formula, symmetry, system, method, remark, result
monoclinic HfO2, P21/c, "interstitial Ta, net spin 1 μB at charge 0 and 0 μB at charge -1", HISS + one-dimensional multiphonon theory with HSE06 coupling, "such values missed their lab check badly, and real capture can be far faster", "direct non-radiative multiphonon capture cross-section for electrons at 300 K, defect initially in charge state 0 4.9e-15 cm²"
4H-SiC, "P63mc, #186", "substitutional Be impurity at the Si site, at the h site of Si, total magnetic moment 1 μ_B for q = -1 and 0 μ_B for q = -2", HISS + one-dimensional multiphonon theory with HSE06 coupling, "from an extrapolated curve; near or past the s-wave limit, so it only shows fast capture; such values missed their lab check badly, and real capture can be far faster", "hole capture cross-section σp at 300 K via direct multiphonon emission, defect charge q = -2 before capture 3.1e-14 cm²"
diamond cubic Si, -, "substitutional Y atom, total spin moment of 0 μB in the +1 charge state and 1 μB in the 0 charge state", HSE06 + one-dimensional multiphonon theory, "such values missed their lab check badly, and real capture can be far faster", "hole capture cross-section σp at 300 K via direct multiphonon emission, defect charge q = 0 before capture 3.8e-15 cm²; hole capture cross-section σp at 150 K via direct multiphonon emission, defect charge q = 0 before capture 7.3e-15 cm²; hole capture cross-section σp at 450 K via direct multiphonon emission, defect charge q = 0 before capture 2.6e-15 cm²; hole trapping coefficient at 300 K via direct multiphonon emission, trap charge state 0 prior to capture 6e-08 cm³/s; activation energy of the hole capture cross section near 300 K for charge state 0 -0.02 eV"
monoclinic ZrO2, -, "substitutional Ru impurity at the Zr site, total spin moment of 1 μB in the -1 charge state and 0 μB in the -2 charge state", r²SCAN + one-dimensional multiphonon theory with HSE06 coupling, "depends on where the coupling is taken; such values missed their lab check badly, and real capture can be far faster", "direct non-radiative multiphonon capture cross-section for electrons at 300 K, defect initially in charge state -1 7.6e-20 cm²"
wurtzite GaN, "P63mc, #186", "interstitial O, total magnetic moment 1 μB for q = -1 and 0 μB for q = -2, metastable configuration at q = -2", HISS + one-dimensional multiphonon theory with HSE06 coupling, "one charge is never the lowest (negative U); other routes probably dominate; depends on where the coupling is taken; such values missed their lab check badly, and real capture can be far faster", "hole capture cross-section σp at 300 K via direct multiphonon emission, defect charge q = -2 before capture 3.2e-21 cm²"
β-Si3N4, -, "substitutional Au impurity at the Si site, total spin moment of 2 μB in the +1 charge state and 1 μB in the 0 charge state", HISS + one-dimensional multiphonon theory with HSE06 coupling, "the spin is unsure; such values missed their lab check badly, and real capture can be far faster", "hole capture cross-section σp at 300 K via direct multiphonon emission, defect charge q = 0 before capture 4.6e-15 cm²"
wurtzite AlN, -, "missing N atom, total spin moment of 1 μB in the 0 charge state and 0 μB in the -1 charge state", DD-r²SCAN + one-dimensional multiphonon theory with HSE06 coupling, "the spin is unsure; a lower electronic state was found; such values missed their lab check badly, and real capture can be far faster", "direct non-radiative multiphonon capture cross-section for electrons at 300 K, defect initially in charge state 0 2.3e-16 cm²"
hexagonal La2O3, -, "substitutional Y impurity at the La site, total spin moment of 0 μB in the 0 charge state and 1 μB in the -1 charge state", HSE06 + one-dimensional multiphonon theory, "from an extrapolated curve; such values missed their lab check badly, and real capture can be far faster", "direct non-radiative multiphonon capture cross-section for electrons at 300 K, defect initially in charge state 0 1.8e-16 cm²; direct non-radiative multiphonon capture cross-section for electrons at 150 K, defect initially in charge state 0 7.4e-18 cm²; direct non-radiative multiphonon capture cross-section for electrons at 450 K, defect initially in charge state 0 6.6e-16 cm²; electron trapping coefficient at 300 K via direct multiphonon emission, trap charge state 0 prior to capture 2.1e-09 cm³/s; activation energy of the electron capture cross-section near 300 K, charge state 0 0.10 eV"
hafnon (HfSiO4), -, "substitutional P impurity at the Si site, total spin moment of 0 μB in the +1 charge state and 1 μB in the 0 charge state", HSE06 + one-dimensional multiphonon theory, "one charge is never the lowest (negative U); the carrier changes its orbital on the way; from an extrapolated curve; other routes probably dominate; such values missed their lab check badly, and real capture can be far faster", "direct non-radiative multiphonon capture cross-section for electrons at 300 K, defect initially in charge state +1 2.6e-20 cm²; direct non-radiative multiphonon capture cross-section for electrons at 150 K, defect initially in charge state +1 2.5e-24 cm²; direct non-radiative multiphonon capture cross-section for electrons at 450 K, defect initially in charge state +1 2.9e-18 cm²; electron trapping coefficient at 300 K via direct multiphonon emission, trap charge state +1 prior to capture 1.2e-13 cm³/s; activation energy of the electron capture cross-section near 300 K, charge state +1 0.34 eV"
indium gallium zinc oxide (InGaZnO4), "P2/m, #10", "substitutional W impurity at the In site adjacent to interstitial H, with an ordered cation distribution, In sublattice site surrounded by 6 O at 2.19 Å on average, net spin moment 1 μB when the charge is +3 and 2 μB when it is +2", HSE06 + one-dimensional multiphonon theory, "the pair isn't bound at some charges; from an extrapolated curve; other routes probably dominate; such values missed their lab check badly, and real capture can be far faster", "direct non-radiative multiphonon capture cross-section for electrons at 300 K, defect initially in charge state +3 2.4e-16 cm²; direct non-radiative multiphonon capture cross-section for electrons at 150 K, defect initially in charge state +3 4.5e-16 cm²; direct non-radiative multiphonon capture cross-section for electrons at 450 K, defect initially in charge state +3 1.7e-16 cm²; electron trapping coefficient at 300 K via direct multiphonon emission, trap charge state +3 prior to capture 5.7e-09 cm³/s; activation energy of the electron capture cross-section near 300 K, charge state +3 -0.02 eV"
monoclinic Ga2O3, -, "Ga self-interstitial, total spin moment of 0 μB in the +3 charge state and 1 μB in the +2 charge state", HSE06 + one-dimensional multiphonon theory, "one charge is never the lowest (negative U); from an extrapolated curve; near or past the s-wave limit, so it only shows fast capture; such values missed their lab check badly, and real capture can be far faster", "direct non-radiative multiphonon capture cross-section for electrons at 300 K, defect initially in charge state +3 1.7e-13 cm²; direct non-radiative multiphonon capture cross-section for electrons at 150 K, defect initially in charge state +3 4.4e-14 cm²; direct non-radiative multiphonon capture cross-section for electrons at 450 K, defect initially in charge state +3 3.3e-13 cm²; electron trapping coefficient at 300 K via direct multiphonon emission, trap charge state +3 prior to capture 3.8e-06 cm³/s; activation energy of the electron capture cross-section near 300 K, charge state +3 0.05 eV"
bixbyite In2O3, "Ia-3, #206", "missing O atom adjacent to a missing O atom, total magnetic moment 1 μB for q = +3 and 0 μB for q = +2, metastable configuration at q = +3", DD-r²SCAN + one-dimensional multiphonon theory with HSE06 coupling, "one charge is never the lowest (negative U); the pair isn't bound at some charges; from an extrapolated curve; such values missed their lab check badly, and real capture can be far faster", "direct non-radiative multiphonon capture cross-section for electrons at 300 K, defect initially in charge state +3 4.6e-17 cm²"
alpha-Al2O3, -, "interstitial Ru, total spin moment of 1 μB in the +1 charge state and 2 μB in the 0 charge state", DD-r²SCAN + one-dimensional multiphonon theory with HSE06 coupling, "the spin is unsure; near or past the s-wave limit, so it only shows fast capture; such values missed their lab check badly, and real capture can be far faster", "direct non-radiative multiphonon capture cross-section for electrons at 300 K, defect initially in charge state +1 5e-15 cm²"
zinc-blende SiGe, F-43m, "Ni on Si's site, an ordered alloy, net spin 1 μB at charge -1 and 2 μB at charge -2", DD-r²SCAN + one-dimensional multiphonon theory with HSE06 coupling, "the spin is unsure; the carrier changes its orbital on the way; other routes probably dominate; such values missed their lab check badly, and real capture can be far faster", "direct non-radiative multiphonon capture cross-section for electrons at 300 K, defect initially in charge state -1 5.2e-20 cm²"
ZB InP, -, "substitutional Au impurity at the In site, total spin moment of 2 μB in the 0 charge state and 1 μB in the -1 charge state", r²SCAN + one-dimensional multiphonon theory with HSE06 coupling, "the spin is unsure; from an extrapolated curve; other routes probably dominate; such values missed their lab check badly, and real capture can be far faster", "hole capture cross-section σp at 300 K via direct multiphonon emission, defect charge q = -1 before capture 2.8e-15 cm²"
sinoite (Si2N2O), -, "missing Si atom, total magnetic moment 0 μB for q = -2 and 1 μB for q = -3, metastable configuration at q = -3", r²SCAN + one-dimensional multiphonon theory with HSE06 coupling, "a lower electronic state was found; the carrier changes its orbital on the way; one vibration describes it poorly; from an extrapolated curve; the repulsion is overstated; depends on where the coupling is taken; such values missed their lab check badly, and real capture can be far faster", "direct non-radiative multiphonon capture cross-section for electrons at 300 K, defect initially in charge state -2 1.9e-23 cm²"
alpha-quartz SiO2, -, "substitutional As impurity at the Si site adjacent to a missing O atom, total magnetic moment 0 μB for q = +1 and 1 μB for q = 0, metastable configuration at q = 0", HSE06 + one-dimensional multiphonon theory, "one vibration describes it poorly; from an extrapolated curve; near or past the s-wave limit, so it only shows fast capture; such values missed their lab check badly, and real capture can be far faster", "direct non-radiative multiphonon capture cross-section for electrons at 300 K, defect initially in charge state +1 8.9e-14 cm²; direct non-radiative multiphonon capture cross-section for electrons at 150 K, defect initially in charge state +1 7e-14 cm²; direct non-radiative multiphonon capture cross-section for electrons at 450 K, defect initially in charge state +1 9.7e-14 cm²; electron trapping coefficient at 300 K via direct multiphonon emission, trap charge state +1 prior to capture 1.5e-06 cm³/s; activation energy of the electron capture cross-section near 300 K, charge state +1 0.01 eV"